Computed values

Calculations on the reaction Mo(C6H6)2 → Mo(C6H6)* + C6H6 on amorphous Si3N4, surface groups: 4.3 NH2/nm² + 4.3 NH/nm² (1.16 nm² cell) with r2SCAN+rVV10 (remark: its edge-sharing tetrahedra may be unusually reactive; one patch of a glass that a learned potential made; the slab has a lower form) yield a length of the new Mo-N bond in the product of 2.41 Å.